First-principles data

## CaPd2Ag4 in I4/mmm
SOGGA results
D(E) averaged from about 0.2 eV below to about 0.2 eV above EF: 0.329 states/eV per atom
VRH shear modulus G: 35.27 GPa
VRH-averaged elastic modulus E: 95.79 GPa
elastic tensor component C11: 146.7 GPa
elastic tensor component C12: 112.2 GPa
elastic tensor component C13: 73.13 GPa